{"compound": "rhombohedral VAlO3", "space_group": "R-3", "system": "(0001) plane strained biaxially by -1.5%", "method": "revPBE", "remark": "doubtful: the average over energy may be far from the value at the Fermi level itself, and can even change the other way", "average DOS within approximately ±0.2 eV of the Fermi level [states/eV per atom]": 0.450}
{"compound": "baddeleyite TiO2", "method": "GLLB-SC", "remark": "doubtful", "average electron effective mass [m_0]": 2.32, "experimental value": "TiO2 (anatase, I41/amd): electron mass = 1 m_e (approximate)"}
{"compound": "LiCrNbO4", "space_group": "P4322", "method": "DFT-r2SCAN", "magnetic moment per atom [μB per atom]": 0.56}
{"compound": "rhombohedral Sc2O3", "space_group": "R-3c", "system": "-3% uniaxial deformation along [1-100]", "method": "HSE03", "theoretical min. direct gap [eV]": 5.928, "experimental value": "unstrained Sc2O3 (cubic, Ia-3): band gap = 6.0 eV"}